{"formula": "LiYCu2P2", "sg": "P-3m1, trigonal", "xc": "r2SCAN", "computed band gap E_g [eV]": 0.0}
{"formula": "Ta4NbTe4", "sg": "I4/m, tetragonal", "xc": "PBEsol", "ρ [g/cm3]": 11.63, "mean distance to the closest neighbouring atom [angstrom]": 2.781, "lattice parameter along the a axis [angstrom]": 10.20, "c [angstrom]": 3.646, "mean interatomic distance between niobium and its 7 nearest neighbouring atoms [angstrom]": 2.903, "mean interatomic distance between tantalum and its 7 nearest neighbouring atoms [angstrom]": 2.831}